{"compound": "LaN₂", "space_group": "I4/mmm, #139", "method": "DFT-LDA", "electronic density of states near the Fermi level (within about 0.4 eV) [states/eV per atom]": 0.598}
{"compound": "Fe₂Co₄CGe₂", "space_group": "I4/mmm, #139", "system": "(101) surface plane, 16.5 Å thick", "method": "r²SCAN", "remark": "doubtful", "electron work function [eV]": 4.70}